Computed values

hexagonal La2O3 (P-3m1), interstitial H next to interstitial O, charge 0, spin 1/2, about Cs symmetry, nucleus: La with 7 O at 2.32 to 2.68 Å, 2.32 Å from the atom with the most spin by DD-PBE0 on HSE06 geometries (remark: this charge is never the stable one; the isotropic part lacks core polarization) => A$_{iso}$(¹³⁹La) 167 MHz, lanthanum-139 axial hyperfine parameter b (with A∥ = a + 2b) 20.8 MHz